Computed values

At the GGA-PBE level, GeSi2N4(010) surface (P21/m) (7.5 Å thick) shows a CBM depth below vacuum of 4.94 eV.
At the HSEsol level, Ag2HgSiTe4(100) surface (I-42m) (12.6 Å thick) shows a CBM depth below vacuum of 4.47 eV.
At the HSE06@PBE level, a film with its surfaces parallel to the (100) planes of Mg2Ge3O8 (thickness ≈ 10 Å, indices referred to the ordered cell, Zn substituted for the outermost Mg) shows a CBM depth below vacuum of 3.26 eV.
At the GGA-PBE level, YSc4N5(010) surface (Immm) (4.6 Å thick) shows a CBM depth below vacuum of 2.68 eV.
According to SCAN, SrCaOsH6(110) surface (F-43m) (10.4 Å thick) has a CBM depth below vacuum of 1.80 eV.
According to PBE0@PBE, the (0001) surface of Rh2O3 (R-3c) (9.2 Å film) has a CBM depth below vacuum of 4.04 eV.
At the r²SCAN level, In2Ga3Sb5(100) surface (Imm2) (4.4 Å thick) shows a CBM depth below vacuum of 3.81 eV.
According to HSE06@PBE, a two-dimensional (2D) nanosheet of ZrPtS2Se2 (Pm) (1L) (remark: doubtful) has a CBM depth below vacuum of 5.02 eV.
According to HSE06@PBE, a two-dimensional (2D) nanosheet of WSeTe (P63mc) (3L) (remark: doubtful: the step to a band edge, which was taken from another method's bands, may not hold here) has a CBM depth below vacuum of 4.72 eV.
At the GGA-PBE level, zinc-blende aluminium nitride(110) surface (6.2 Å thick) shows a CBM depth below vacuum of 3.27 eV. In experiments on AlN (phase not stated), the electron affinity is 1.9 eV (clean surface, approximate).
According to GGA-PBEsol, a Te-on-S substitution in a sheet of WS2 (tungsten(IV) sulfide) (1 out of 24) (remark: doubtful) has a CBM depth below vacuum of 3.86 eV.
According to GGA-PBEsol, a two-dimensional (2D) nanosheet of PtS2 (platinum disulphide) (P-3m1) (4L) has a CBM depth below vacuum of 5.05 eV.